Calculated properties

| formula | space group | system | theory | remark | result | experimental value |
|---|---|---|---|---|---|---|
| hexagonal AuTi₄N₃ | P6₃/mmc, hexagonal | - | r2SCAN meta-GGA | - | volume per atom 11.4 Å3/atom | - |
| CaZn2MnN16H32Cl8 | P2/m | - | r2SCAN+rVV10 | the magnetic order is undecided | highest magnetic moment on any atom 4.25 μ_B | - |
| trigonal MgNiO₃ | P3̄1c, trigonal | - | r2SCAN+rVV10 | - | magnetization M 0.00 μ_B/atom | - |
| InGa3Sb3As | Pmn21 | - | HSE06 hybrid DFT | - | magnetization M 0.00 μ_B/atom | - |
| Ca3FeScSi3O12 | Ia-3 | - | r2SCAN+U | - | calculated density 3.68 g/cm^3; decomposition energy ΔE_d (compound minus competing phases) 2 meV atom⁻¹ | - |
| tetragonal Y₆V₅SiO₂₄ | I4̄m2, tetragonal | - | r2SCAN+U | the magnetic order is undecided | magnetization M 0.03 μ_B/atom | - |
| PbSm2ZrO7 | P-4m2 | (112) surface | r2SCAN meta-GGA | - | E_surf 1.17 J/m^2 | - |
| triclinic Ba₁₂Sr₅PtU₆O₃₆ | P1̄, triclinic | - | HSE06 hybrid DFT | - | volume per atom 17.0 Å3/atom | - |
| rhombohedral Mg₂CoAl₃O₈ | R3̄m, rhombohedral | - | r2SCAN+rVV10 | - | calculated band gap 2.21 eV | - |
| orthorhombic Co₂AlB₂ | Cmmm, orthorhombic | - | r2SCAN meta-GGA | - | volume per atom 8.8 Å3/atom | - |
| tetragonal Sr₃Ru₈Sb₈ | P4/mmm, tetragonal | - | r2SCAN meta-GGA | - | calculated density 7.54 g/cm^3; cohesion energy 4.36 eV/atom; density of states at the Fermi level 0.415 per eV per atom | - |
| rhombohedral LaAgO₂ | R3̄m, rhombohedral | - | r2SCAN meta-GGA | - | volume per atom 19.4 Å3/atom | - |
| rhombohedral Pt₈Cu₃Ag₅ | R3̄m, rhombohedral | - | r2SCAN+rVV10 | - | shear modulus G 64 GPa; Young's modulus (Y) 175 GPa | - |
| hexagonal AgTa₂S₄ | P6₃/mmc, hexagonal | - | HSE06 hybrid DFT | - | calculated band gap 0.00 eV | - |
| orthorhombic Mg₂Zn | Ibam, orthorhombic | (110) slab | the study of adsorption in HSE06+D4 (starting from r2SCAN's structures) | - | ΔE_ads of Cl (HSE06-D4) -2.00 eV; OH adsorption energy (HSE06+D4) -1.59 eV; chlorine adsorption energy minus OH adsorption energy from HSE06 with the D4 dispersion correction -0.41 eV | - |
| tetragonal V₄Ni₁₂Cu₃Zn | P4mm, tetragonal | - | r2SCAN meta-GGA | - | calculated band gap 0.00 eV | - |
| orthorhombic Hf₂Nb₃CuSi₃ | Pnma, orthorhombic | (101) slab | r2SCAN meta-GGA | - | r2SCAN molecular adsorption energy of CH₄ -0.27 eV | - |
| rocksalt lanthanum monotelluride | Fm3̄m, cubic | - | r2SCAN+rVV10 | - | calculated density 6.56 g/cm^3; cohesion energy 5.21 eV/atom; density of states at the Fermi level 0.694 per eV per atom | density = 6.68 g/cm³ (cubic, theoretical density) |
| tetragonal Mg₂Cd₅Be₃S₁₀ | I4̄, tetragonal | - | HSE06 hybrid DFT | - | magnetization M 0.00 μ_B/atom | - |
| rhombohedral Lu₂HfO₄Se | R3̄m, rhombohedral | - | r2SCAN meta-GGA | - | ΔE_f -3.46 eV/atom | - |
| K6In2NHS5 | P1 | - | HSE06 hybrid DFT | - | calculated E_g^dir 3.34 eV; calculated band gap with SOC 3.31 eV | - |
| chalcopyrite ZnSiP2 | I-42d | neutral Zn vacancy | r2SCAN meta-GGA | - | change in net magnetic moment per vacancy 1.76 μ_B | - |
| cubic Y₃BiO₆ | Ia3̄, cubic | - | DFT (PBEsol) | - | bulk modulus K 142 GPa | - |
| monoclinic tripotassium hexafluorocuprate | P2₁/c, monoclinic | - | r2SCAN meta-GGA | - | ΔE_f -2.57 eV/atom | - |
| tetragonal Ir₈Zn₄GaSi₃ | P4/mmm, tetragonal | - | r2SCAN meta-GGA | - | volume per atom 13.3 Å3/atom | - |
| orthorhombic LaCo₂AsN | Cmcm, orthorhombic | - | r2SCAN meta-GGA | - | highest magnetic moment on any atom 1.43 μ_B; volume magnetization μ_0M 0.00 T; abs((N_↑ − N_↓)/(N_↑ + N_↓)) at E_F 0.00 %; energy of the lowest non-ferromagnetic order relative to the ferromagnetic state -20 meV per magnetic atom | - |
| monoclinic lanthanum orthophosphate | P2₁/c, monoclinic | (110) slab, against: GaN | HSE06, as a correction to r2SCAN | - | IP_HSE06 8.27 eV; EA (HSE06) 0.78 eV | - |
| CrFe3Co4 | R-3m | - | r2SCAN meta-GGA | - | bulk modulus K 209 GPa | - |
| orthorhombic Mo₃N₅ | Cmcm, orthorhombic | (001) slab | r2SCAN+rVV10 | - | E_surf 0.99 J/m^2 | - |
| hexagonal WAlCN | P6₃mc, hexagonal | - | a fit to the RPA's screening (on r2SCAN's bands) | - | screening wave vector 1.52 Å⁻¹ | - |
| orthorhombic Fe₃Al₄N₅ | C222, orthorhombic | (131) slab | r2SCAN meta-GGA | - | E_surf 2.12 J/m^2 | - |
| tetragonal ZrCuGe₂ | P4/nmm, tetragonal | (103) slab | r2SCAN meta-GGA | - | E_surf 1.53 J/m^2 | - |